Computed values

When BaCaHgBi₂(110) (Cmc2₁) (9.4 Å film) is calculated with vdW-DF-cx, the ionization energy is 4.09 eV. When a neutral O interstitial in TaNi14Zn (P4/mmm) (32-atom cell) is calculated with r2SCAN, the density of states within about 0.4 eV of the Fermi level is 0.963 states/eV per atom, the spin polarisation near the Fermi level is -62.42 %, the net spin moment of the cell is 13.64 μB and the largest spin moment on one atom is 0.923 μB. When a neutral native scandium interstitial in ScHfSb (P4/nmm) (24-atom supercell, referenced to the pure elements) is calculated with PBEsol, the formation energy is 2.81 eV. When Ga$_2$AlPAs$_2$(010) (Imm2) (film thickness 5.9 Å) is calculated with PET-OMat-S (machine-learned potential), the surface energy is 0.61 J/m². When a neutral phosphorus antisite on the aluminum site (site 3 of 3) in InAl$_3$P$_2$As$_2$ (P1) (32-atom supercell) is calculated with HSE06, the calculated widest gap near the Fermi level is 0.813 eV and the calculated gap between filled and empty levels is 0.813 eV. We ran PBEsol+D3(BJ) on the neutral boron interstitial in Ba$_3$Sr$_3$AgZn$_2$ (P31m) (27-atom supercell) and found that its density of states within about 0.4 eV of the Fermi level is 1.112 states/eV per atom. When a neutral sulfur-site vacancy (site 2 of 2) in Cd$_5$S$_2$Se$_3$ (Cm) (30-atom supercell, referenced to the pure elements) is calculated with HSE06, the formation energy is 3.09 eV. We ran PET-OMAD-S (machine-learned potential) on the (100) surface of Mg5La6Ag (Cmmm) (8.2 Å film) and found that its surface energy is 0.65 J/m². We ran HISS on Cd$_3$STe$_2$(11-20) (P3m1) (film thickness 11.1 Å) and found that its calculated band gap is 2.32 eV. When oxygen on the nitrogen site in alpha-lithium nitride (substitution level 1/8) is calculated with BLYP+D3(BJ) (remark: doubtful: it includes the strain energy of another functional's geometry), the substitution energy is -2.36 eV. When Tl substituting for Cd (site 5 of 5) in Cd5Zn5S8Te2 (P1) (1 in 10) is calculated with LDA (remark: doubtful), the net spin moment of the cell is 0.333 μB and the largest spin moment on one atom is 0.087 μB. We ran PET-OMat-S (machine-learned potential) on Sc$_2$SbTe (P6$_3$/mmc) and found that its shear modulus (Hill average) is 35.45 GPa, its Young's modulus (Hill average) is 89.67 GPa, its elastic constant C11 is 97.43 GPa, its elastic constant C12 is 41.41 GPa, its elastic constant C13 is 48.13 GPa and its elastic constant C33 is 101.9 GPa. We ran SevenNet-l3i5 (machine-learned potential) on CaNb2Ru3 (P4/mmm) and found that its elastic constant C44 is 34.33 GPa, its Poisson's ratio (Hill average) is 0.342, its longitudinal speed of sound in a polycrystal is 4.564 km/s, its transverse speed of sound in a polycrystal is 2.239 km/s and its elastic Debye temperature is 289.5 K. We ran PBEsol+DMFT on monoclinic manganese metagermanate (remark: not the ground state) and found that its largest lasting moment of a d shell in the paramagnet is 4.858 μB and its largest instantaneous moment of a d shell is 4.872 μB. When Hf$_2$NbMoC$_4$(11-20) (R3m) (film thickness 4.8 Å) is calculated with r2SCAN, the work function is 3.82 eV. When aluminum on the tin site in Zr$_5$Pb$_3$Sn (P6$_3$/mcm) (substitution level 1/4) is calculated with LAK (remark: doubtful: it includes the strain energy of another functional's geometry), the substitution energy is -0.35 eV.